First-principles data

HSE06 hybrid DFT run on interfacial N-vacancy–F complex in the coherently strained Al0.25Ga0.75N/GaN(0001) heterostructure, 1.0 Å into the Al0.25Ga0.75N from interface 1, the Ga face, (0001), of GaN against Al0.25Ga0.75N (remark: one site in one model) finished: net spin moment (charge state +1) = 1 μB, length of the F atom's shortest bond, to Ga (charge state +1) = 2.042 Å, intrinsic atomic orbital (IAO) charge of the F atom (charge state +1) = -0.43 e, largest Hirshfeld spin of one atom, on Ga (charge state +1) = 0.33 μB
r²SCAN on r²SCAN+rVV10 geometries run on glassy In2O3, reaction In-O + NH3 → In-NH2 + H-O of one molecule with one In-O bond, for a single typical 2.15 Å bond, target In 5-fold coordinated by O, leaving O 4-fold by In at 99°, 102° and 107° to the bond (remark: not checked against measurements; a learned potential made the glass; other bonds change too; the search is unsure in glasses with a metal) finished: energy of the molecule beside the bond before it reacts (relative to the free gas and the empty glass) = 2.71 eV